Formula & Case & Method & Remark & Result \\
\hline
amorphous InGaZnO_x (In/Ga/Zn molar ratio 2/3/1) & O vacancy (charge +1) & LAK on r2SCAN geometries & not checked against measurements; a learned potential made the glass; such forms are almost never the stable ones; some sites may ionize in a larger cell; some sites aren't minima in HSE06 & standard deviation of the full EPR spectrum due to In, Ga and H hyperfine coupling, averaged over 28 sites 220.3 mT; standard deviation σ of the entire electron paramagnetic resonance spectrum due to indium, gallium and hydrogen hyperfine splittings, smallest of 28 sites 9.0 mT; maximum standard deviation of the full EPR spectrum due to In, Ga and H hyperfine coupling among 28 sites 709.8 mT; 1σ spread over 28 sites in the rms width of the full EPR spectrum due to In, Ga and H hyperfine splittings 204.6 mT \\
amorphous In-Ga oxide (In:Ga = 1:2) & O vacancy holding one H (charge 0; as H on metal; the missing O was bonded to 3 Ga; nearest metals Ga at 1.6 Å, Ga at 1.9 Å, Ga at 2.3 Å, In at 3.3 Å and In at 3.7 Å) & HSE06 on r2SCAN geometries & not checked against measurements; a learned potential made the glass; it may ionize in a larger cell; this form is never the stable one in HSE06 & In, Ga and H hyperfine-induced ESR width (SD of the full spectrum about its centre) 82.1 mT; second-moment width √M_2 of the full In, Ga and H ESR hyperfine envelope omitting the nucleus with the largest share of M_2 33.2 mT; spin-density participation ratio normalised to a cell of about 180 atoms 0.038 \\
amorphous In-Ga-Zn oxide (In:Ga:Zn = 1:4:1) & O vacancy holding one H (charge 0; with one electron trapped on metals) & HSE06 on r2SCAN geometries & not checked against measurements; a learned potential made the glass; such forms are almost never the stable ones; most sites may ionize in a larger cell; some sites aren't minima in HSE06; some sites have a separate and much higher structure than the next lower charge's & standard deviation of the full EPR spectrum due to In, Ga and H hyperfine coupling, averaged over 21 sites 221.4 mT; standard deviation σ of the entire electron paramagnetic resonance spectrum due to indium, gallium and hydrogen hyperfine splittings, smallest of 21 sites 51.6 mT; maximum standard deviation of the full EPR spectrum due to In, Ga and H hyperfine coupling among 21 sites 787.3 mT; 1σ spread over 21 sites in the rms width of the full EPR spectrum due to In, Ga and H hyperfine splittings 230.1 mT \\
amorphous Ga-Zn oxide (Ga:Zn = 5:1) & O vacancy holding one H (charge 0; as H on metal; the missing O was bonded to 2 Ga and 1 Zn; nearest metals Ga at 1.8 Å, Zn at 2.0 Å, Ga at 2.2 Å, Ga at 2.6 Å and Ga at 2.8 Å) & LAK on r2SCAN geometries & not checked against measurements; a learned potential made the glass; it may ionize in a larger cell; this form is never the stable one in HSE06 & In, Ga and H hyperfine-induced ESR width (SD of the full spectrum about its centre) 73.7 mT; second-moment width √M_2 of the full In, Ga and H ESR hyperfine envelope omitting the nucleus with the largest share of M_2 17.5 mT; spin-density participation ratio normalised to a cell of about 170 atoms 0.042 \\
low-density a-InGaZnO4 (ρ = 5.24 g/cm³) & O vacancy holding one H (charge 0; as H on metal; the missing O was bonded to 2 Ga and 1 Zn; nearest metals Ga at 2.1 Å, Ga at 2.5 Å, Zn at 2.7 Å, Ga at 3.4 Å and In at 3.4 Å) & LAK on r2SCAN geometries & not checked against measurements; a learned potential made the glass; this form is never the stable one in HSE06 & In, Ga and H hyperfine-induced ESR width (SD of the full spectrum about its centre) 138.8 mT; second-moment width √M_2 of the full In, Ga and H ESR hyperfine envelope omitting the nucleus with the largest share of M_2 12.0 mT; spin-density participation ratio normalised to a cell of about 170 atoms 0.022 \\
amorphous InGaZnO_x (In/Ga/Zn molar ratio 2/1/3) & O vacancy with one H 2.9 Å away (charge 0; as H on metal; the missing O was bonded to 3 In; the metals nearest to the vacant site are In at 2.1 Å, In at 2.5 Å, In at 2.6 Å, Ga at 2.7 Å and Ga at 3.1 Å) & DFT (r2SCAN) & not checked against measurements; a learned potential made the glass; the structure isn't a minimum in HSE06; it may ionize in a larger cell; this form is never the stable one in HSE06 & In, Ga and H hyperfine-induced ESR width (SD of the full spectrum about its centre) 472.1 mT; second-moment width √M_2 of the full In, Ga and H ESR hyperfine envelope omitting the nucleus with the largest share of M_2 29.7 mT; spin-density participation ratio normalised to a cell of about 160 atoms 0.042 \\
a-In-Zn-O (cation ratio In:Zn = 1:3) & O vacancy holding one H (charge 0; as H on metal; the missing O was bonded to 2 In and 2 Zn; nearest metals In at 2.0 Å, Zn at 2.1 Å, Zn at 2.3 Å, In at 2.6 Å and Zn at 2.7 Å) & DFT (r2SCAN) & not checked against measurements; a learned potential made the glass; it may ionize in a larger cell; this form is never the stable one in HSE06 & In, Ga and H hyperfine-induced ESR width (SD of the full spectrum about its centre) 106.2 mT; second-moment width √M_2 of the full In, Ga and H ESR hyperfine envelope omitting the nucleus with the largest share of M_2 15.3 mT; spin-density participation ratio normalised to a cell of about 150 atoms 0.091 \\
amorphous InGaZnO_x (In/Ga/Zn molar ratio 5/1/6) & O vacancy with one H 2.7 Å away (charge 0; as H on metal; the missing O was bonded to 2 In and 2 Zn; the metals nearest to the vacant site are In at 2.0 Å, Zn at 2.0 Å, In at 2.2 Å, Zn at 2.7 Å and Ga at 3.6 Å) & HSE06 on r2SCAN geometries & not checked against measurements; a learned potential made the glass; this form is never the stable one in HSE06 & In, Ga and H hyperfine-induced ESR width (SD of the full spectrum about its centre) 497.3 mT; second-moment width √M_2 of the full In, Ga and H ESR hyperfine envelope omitting the nucleus with the largest share of M_2 12.8 mT; spin-density participation ratio normalised to a cell of about 160 atoms 0.026 \\